HSE06 run on 87R-SiC, -2.4% equibiaxial strain in (11-20) finished: calculated minimum direct band gap = 4.070 eV, strain-induced change in total energy = 22.03 meV/atom, average in-plane stress (tensile positive) = -14.67 GPa; vs experiment: unstrained SiC (3C, F-43m): smallest direct gap = 5.8 eV (X5v-X1c critical point transition, assigned with band calculation, reflectivity)
HISS run on Au8Li in I4/mmm, with the lattice vectors of Pt8Li finished: calculated E_gap = 0.0 eV
vdW-DF-C09 run on Cu2HgGeSe3Te in Ama2 (remark: doubtful: it includes the strain energy of another functional's geometry) finished: configurational energy (Cm ordering taken as zero) = 6.163 meV/atom
PET-OMat-S (machine-learned potential) run on ZnNi5 in P-62m finished: volume = 11 A^3/atom
PET-OMat-S (machine-learned potential) run on ordered Ta0.5Nb0.5Pt2 in P-3m1 finished: C11 = 344.4 GPa, C12 = 197.9 GPa, C13 = 147.0 GPa, C33 = 371.6 GPa, C44 = -27.53 GPa
PBEsol run on CuPt in Pmma finished: density = 16.21 g cm⁻³, mean nearest-neighbour distance = 2.587 Å, unit-cell parameter a = 4.330 Å, unit-cell edge length b = 2.775 Å, unit cell dimension c = 4.411 Å, ⟨d⟩ from the Cu site to its 12 NNs = 2.663 Å; vs experiment: CuPt (hongshiite, R-3m): density = 15.75 g/cm³
PBEsol run on Sr2CdH6 in P-3m1 finished: reciprocal of the direction-averaged inverse hole effective mass = 0.353 m0, shear modulus (VRH average) = 35.92 GPa, Hill-averaged Young's modulus = 87.30 GPa, C11 = 96.35 GPa, C12 = 28.10 GPa
r2SCAN+D3(BJ) run on CH2ClI in Pna21, at p = 2 GPa (remark: without LO-TO splitting) finished: highest-frequency Γ mode without LO–TO splitting = 3214 cm-1
LDA run on PtCu3Al3 in R3m finished: density of states within about 0.2 eV of the Fermi energy = 0.337 states/eV per atom
PBEsol run on La2CoAg in P21/m, uniaxial [010] strain of -0.75% finished: calculated E_gap = 0.0 eV
r2SCAN-L run on CaNi4Ga3 in R-3m (remark: doubtful: it includes the strain energy of another functional's geometry) finished: ΔE_f = -0.3 eV atom⁻¹
PBEsol run on LuSc3In2F14 in Imm2 finished: ΔE_f = -3.5 eV atom⁻¹
Hartree-Fock run on C4H5F2NO2 in P21/c, at p = 3 GPa finished: calculated minimum direct band gap = 15.71 eV
PET-MAD-S 1.6 (machine-learned potential) run on Ag3Pd3Sn2 in R3m finished: B_0 = 113 GPa
PBEsol run on CuPN2 in I-42d, -2.4% uniaxial strain along [001] finished: volume = 9 A^3/atom
r2SCANh run on Li2ZnBr2I2 in P1, +2% uniaxial strain along [010] finished: calculated E_gap = 4.6 eV